First-principles data

crystal & symmetry & functional & J$_{s}$ [T] \\
\hline
LiEu$_{4}$(CN$_{2}$)$_{3}$I$_{3}$ & P6$_{3}$/mmc, #194 & r²SCAN & 0.97 \\